Calculated properties

Compound, Symmetry, Functional, Remark, Energy of mixing from Y2FeGa6 and Y2FeAl6 in the Fm-3m structure [meV/atom]
tetragonal Ga2Al4FeY2, I4/mmm, WC, doubtful: it includes the strain energy of another functional's geometry, -1.765